r2SCAN meta-GGA gives trigonal TcPt2O6 in P-31m (remark: with a gain too small to trust) a twist of the spin spiral of 487 ° per nm, a period of the spin spiral of 7 Å and an angle from collinear of the spiral's nearest spins that turn of 59 °.
r²SCAN+U gives cubic CdCu2O4 in Fd-3m (remark: with a gain too small to trust) a twist of the spin spiral of 126 ° per nm, a period of the spin spiral of 29 Å and an angle from collinear of the spiral's nearest spins that turn of 27 °.
r2SCAN meta-GGA gives SrFeO2 in Cmcm (remark: with a gain too small to trust) a twist of the spin spiral of 660 ° per nm, a period of the spin spiral of 5 Å and an angle from collinear of the spiral's nearest spins that turn of 86 °.
r²SCAN+rVV10 predicts that trigonal Pr2PtGeRu2O12 in P312 (remark: with a gain too small to trust) has a twist of the spin spiral of 492 ° per nm, a period of the spin spiral of 7 Å and an angle from collinear of the spiral's nearest spins that turn of 78 °.
r²SCAN+U gives trigonal Rh3GaFeCu3O9 in P3m1 (remark: with a gain too small to trust) a twist of the spin spiral of 771 ° per nm.
r²SCAN+U gives rhombohedral CrCoO4H2 in R-3m (remark: with a gain too small to trust) a twist of the spin spiral of 413 ° per nm, a period of the spin spiral of 9 Å and an angle from collinear of the spiral's nearest spins that turn of 60 °.
r²SCAN+U predicts that orthorhombic VCuLiO4 in Imma (remark: with a gain too small to trust) has a twist of the spin spiral of 250 ° per nm, a period of the spin spiral of 14 Å and an angle from collinear of the spiral's nearest spins that turn of 72 °.
r2SCAN meta-GGA predicts that trigonal FeMnGe in P-3m1 has a twist of the spin spiral of 252 ° per nm, a period of the spin spiral of 14 Å and an angle from collinear of the spiral's nearest spins that turn of 67 °.